compound, functional, remark, log10 of the thermal desorption rate constant k_des in s⁻¹ at 200 °C, log10 of the thermal desorption rate constant k_des in s⁻¹ at 300 °C, log10 of the thermal desorption rate constant k_des in s⁻¹ at 400 °C
"SiF4 surface species on an MoSi2(112) slab (tetragonal, Si-terminated)", detailed balance with unit sticking on rev-vdW-DF2, this method missed its lab check on binding energies, 13.0, 13.2, 13.3
adsorbed CH3F on Ni–Si-terminated NiSi(010) (lattice constants ordered b < a < c), detailed balance with unit sticking on rev-vdW-DF2, this method missed its lab check on binding energies, 12.4, 12.6, 12.7
Al(CH3)2F/RuAl(100) (Al-terminated), detailed balance with unit sticking on optB88-vdW//rev-vdW-DF2, the same calculation in rev-vdW-DF2 missed its lab check on binding energies, -1.2, 2.2, 4.6
atomic F adsorbed on Si-terminated MnP-type RhSi(011) (axes b < a < c), detailed balance with unit sticking on rev-vdW-DF2, this method missed its lab check on binding energies, -43.3, -33.2, -26.2
BCl3 adsorbed on the Mo (321) facet, detailed balance with unit sticking on rev-vdW-DF2, "this method missed its lab check on binding energies; some starts fell apart, so it may be short-lived", -8.2, -4.0, -1.0
CH3OH adsorbed on Co/Si-terminated CoSi2(110), detailed balance with unit sticking on optB88-vdW//rev-vdW-DF2, the same calculation in rev-vdW-DF2 missed its lab check on binding energies, 9.3, 10.4, 11.2
CH3OH adsorbed on Si-terminated IrSi(011) (axes b < a < c), detailed balance with unit sticking on r2SCAN+rVV10//rev-vdW-DF2, the same calculation in rev-vdW-DF2 missed its lab check on binding energies, 4.4, 6.4, 7.8
CH2C(OH)CHCO adsorbed on Ru(0001), detailed balance with unit sticking on rev-vdW-DF2, this method missed its lab check on binding energies, -17.4, -10.9, -6.4
SiBr2I2/Mo3Si(110) (Si-terminated), detailed balance with unit sticking on rev-vdW-DF2, this method missed its lab check on binding energies, -6.5, -2.4, 0.5
AlFI2 on Al-terminated γ-TiAl(110), detailed balance with unit sticking on optB88-vdW//rev-vdW-DF2, "the same calculation in rev-vdW-DF2 missed its lab check on binding energies; some starts fell apart, so it may be short-lived", -6.7, -2.5, 0.4
SiH3OH adsorbed on the W (110) facet, detailed balance with unit sticking on optB88-vdW//rev-vdW-DF2, "the same calculation in rev-vdW-DF2 missed its lab check on binding energies; some starts fell apart, so it may be short-lived", -10.3, -5.5, -2.1
SiCl2I2 on the Si-terminated (021) facet of TiSi2 in the C49 structure (axis convention a < c < b), detailed balance with unit sticking on r2SCAN+rVV10//rev-vdW-DF2, the same calculation in rev-vdW-DF2 missed its lab check on binding energies, 12.1, 12.9, 13.3
"surface-bound SiH3Br on (210)-oriented TiSi (silicon termination, axial lengths b < c < a)", detailed balance with unit sticking on optB88-vdW//rev-vdW-DF2, the same calculation in rev-vdW-DF2 missed its lab check on binding energies, 1.3, 4.0, 5.8
Cl adatom on Ni(111), detailed balance with unit sticking on optB88-vdW//rev-vdW-DF2, the same calculation in rev-vdW-DF2 missed its lab check on binding energies, -23.4, -16.8, -12.2
MoOCl on Mo/N-terminated β-Mo2N(001), detailed balance with unit sticking on optB88-vdW//rev-vdW-DF2, the same calculation in rev-vdW-DF2 missed its lab check on binding energies, -42.6, -31.9, -24.4
SiI3N(CH3)2/TaSi2(10-12) (Si-terminated), detailed balance with unit sticking on r2SCAN+rVV10//rev-vdW-DF2, the same calculation in rev-vdW-DF2 missed its lab check on binding energies, 9.5, 11.0, 12.1